DFT results

When the N_Te + N_Te defect pair, side by side in one Te plane, in free-standing 1L 2H-MoTe2 is calculated with HSE (remark: not checked against measurements), the association energy (neutral defects, isolated defects minus complex) is 0.17 eV.
When the cross-layer V_S–Se_S complex in freestanding single-layer 2H-MoS2 is calculated with r2SCAN+rVV10 (remark: not checked against measurements), the association energy (neutral defects, isolated defects minus complex) is -0.08 eV.
When C on Se's site beside a vacancy of Se across the layer in free-standing monolayer 2H-MoSe2 is calculated with r2SCAN+rVV10 (remark: not checked against measurements), the association energy (neutral defects, isolated defects minus complex) is 1.34 eV.
When P on N's site beside a vacancy of N in free-standing monolayer h-BN is calculated with r2SCAN+rVV10 (remark: depends on the cell's size; not checked against measurements), the association energy (neutral defects, isolated defects minus complex) is 1.20 eV.